Q: What does r²SCAN+SOC give for the (110) face of Ca5Au4Ge (calcium gold germanide) in P4/mmm, No. 123 (7.5 Å thick film)?
A: The WF is 2.98 eV.

Task: estimate the HSE06 result for a neutral missing zinc atom in a sheet of ZnBr2 (zinc bromide) (36 atoms/cell).
Answer: E_vac − E_CBM 5.30 eV

Task: estimate the HISS result for a two-dimensional crystal of Mo2S5TeW (remark: doubtful).
Answer: E_vac − E_CBM 3.58 eV

Task: estimate the r2SCAN result for a neutral interstitial boron atom in Fe3GaGe2 (iron gallium germanide) in P6/mmm, No. 191 (36 atoms/cell).
Answer: maximum host-atom displacement 0.369 Å

Q: What does AM05 give for Pt3Sn4 in R-3m (remark: doubtful: it includes the strain energy of another functional's geometry)?
A: The formation energy is -0.54 eV/atom.

Q: What does HSE03 give for the (100) surface of AgInBi in Immm (6.2 Å film) (remark: doubtful)?
A: The electronic DOS in a window of about ±0.2 eV centered on the Fermi energy is 0.296 states/eV per atom.

Q: What does HSEsol give for the (100) surface of SrCu2AsSb in P4/nmm (8.8 Å film) (remark: doubtful: it includes the strain energy of another functional's geometry)?
A: The γ_surf is 0.82 J/m².

Task: estimate the HISS result for the (110) face of SrSnO3 (strontium tin oxide) in Cmcm, No. 63 (9.2 Å thick film) (remark: doubtful: it includes the strain energy of another functional's geometry).
Answer: γ_surf 1.20 J/m²